Simulation summary

formula  symmetry  case  theory  mean Ti–neighbor distance (10 nearest neighbors) [angstrom]
ZrTiPt2Si4  Amm2  (1+1) SL  r2SCAN  2.892